DFT results

At the PBEsol ΔSCF on r2SCAN+rVV10 geometries level, a C atom (in a molecule with no bond to the surface; bonded to 3 H and N) of intact adsorbed HNEtMe on amorphous SiO2 with 4.1 OH groups/nm² (adsorbate coverage of 0.69 per nm²) (remark: its lab check passed, but had no case like this; one small patch, and a learned potential made the glass; the surface is metastable, as it has a lower form; at best metastable, as a reacted form is lower) shows a core-level C 1s binding energy (from the vacuum level of the adsorbate-free surface, calibrated to one measured line) of 291.36 eV.